Simulation summary

Calculations on the reaction O-H* + Zr(NMe2)4 → O-Zr(NMe2)3* + HNMe2 (first ligand exchange) on amorphous SiO2 with a surface OH density of 4.1 nm⁻² (slab area 1.45 nm² per cell) with RPBE//r2SCAN+rVV10 (remark: not checked against measurements; one patch of a glass that a learned potential made) yield an energy of adsorption of the unreacted species (exothermic taken as negative) of 0.92 eV and a net energy change from isolated reactants to isolated products at the most favorable site examined of -1.11 eV.